We ran DFT (r2SCAN) on In4PAs3 (I-42m) and found that its transverse speed of sound in a polycrystal is 2.384 km/s and its elastic Debye temperature is 261.2 K.
We ran PET-MAD-S 1.6 (machine-learned potential) on Nb₂Rh₄ZnHg (Cmmm) (remark: doubtful: it relaxed to a cell whose proportions differ from the given one's by over 8%) and found that its transverse speed of sound in a polycrystal is 2.528 km/s and its elastic Debye temperature is 339.9 K.
When LiAgCdSiSe₃Te (P1) is calculated with SevenNet-l3i5 (machine-learned potential), the transverse speed of sound in a polycrystal is 1.579 km/s and the elastic Debye temperature is 175.9 K.
When Y₂ScN₂ (Cm) is calculated with PET-OMat-S (machine-learned potential), the transverse speed of sound in a polycrystal is 3.218 km/s and the elastic Debye temperature is 414.7 K.
When TaAgPd (Ama2) is calculated with SevenNet-0 (machine-learned potential), the transverse speed of sound in a polycrystal is 1.576 km/s and the elastic Debye temperature is 207.6 K.
We ran SOGGA on Ca₄TeO₃ (Pm3̄m) and found that its transverse speed of sound in a polycrystal is 3.607 km/s and its elastic Debye temperature is 443.9 K.
We ran DFT (LDA) on CaHg₃F₈ (Pm3̄m) and found that its transverse speed of sound in a polycrystal is 1.908 km/s and its elastic Debye temperature is 270.1 K.
When Zn₅CdTe₅Se (Cm) is calculated with PET-MAD-S 1.6 (machine-learned potential), the transverse speed of sound in a polycrystal is 1.978 km/s and the elastic Debye temperature is 215.1 K.
When Zr₂MnTi₃Nb₃Au₃ (Cmm2) is calculated with PET-OMat-S (machine-learned potential), the transverse speed of sound in a polycrystal is 1.959 km/s and the elastic Debye temperature is 251.2 K.
We ran MACE-MPA-0 (machine-learned potential) on Ag₂HgGeTe₃S (Cm) and found that its transverse speed of sound in a polycrystal is 1.276 km/s and its elastic Debye temperature is 136.2 K.
When MgCd2ZnTe4 (Cm) is calculated with DFT (LDA), the transverse speed of sound in a polycrystal is 1.543 km/s and the elastic Debye temperature is 165.0 K.
We ran DFT (r2SCAN) on MnCr₂Te₄ (P1̄) and found that its transverse speed of sound in a polycrystal is 2.067 km/s and its elastic Debye temperature is 232.2 K.